Calculated properties

When an added argon atom in amorphous Ti₃₅Si₂₂N₄₃ (in one cell, at the most stable site, with nearby atoms Ti 2.83, N 2.90, N 2.91, N 3.03, Ti 3.15, N 3.21, Si 3.25, Ti 3.46 Å away) is calculated with r²SCAN (remark: a learned potential made the glass), the vibrational frequency of Ar in the fixed host (lowest of three modes) is 57 cm⁻¹, the vibrational frequency of Ar in the fixed host (middle of three modes) is 139 cm⁻¹ and the vibrational frequency of Ar in the fixed host (highest of three modes) is 180 cm⁻¹.